| compound | space group | case | method | remark | substitution energy E<sub>sub</sub> [eV] |
|---|---|---|---|---|---|
| B2 PdAl | Pm-3m | Mg substituting for Pd, 1 in 16 | PET-MAD-S 1.6 (machine-learned potential) | - | 1.9 |
| MoPt<sub>3</sub> | P4/mmm | Re<sub>Mo</sub> defect, 1 out of 9 | OFR2 | doubtful: it includes the strain energy of another functional's geometry | 0.4 |
| ordered AlAs<sub>0.6</sub>Sb<sub>0.4</sub> | Cm | Bi<sub>Sb</sub> defect (site 1 of 2), 1 out of 6 | vdW-DF-C09 | doubtful: it includes the strain energy of another functional's geometry | 0.6 |
| Ba<sub>3</sub>YSb<sub>3</sub> | C2/c | Rb<sub>Ba</sub> defect (4-fold site), 1 out of 12 | LDA | doubtful: it includes the strain energy of another functional's geometry | 1.6 |